G0W0 from r²SCAN, plus r²SCAN's shift by spin-orbit coupling run on orthorhombic Cs1 Se3 Y1 Zn1 (Cmcm), geometry: r2SCAN-rVV10 finished: calculated energy gap = 3.72 eV; vs experimental value: band gap 2.29 eV (orthorhombic, single crystal, (001) face)
hybrid DFT (HSE06) run on zircon lutetium orthovanadate finished: calculated energy gap = 4.59 eV; vs experimental value: band gap 3.8 eV (single crystal)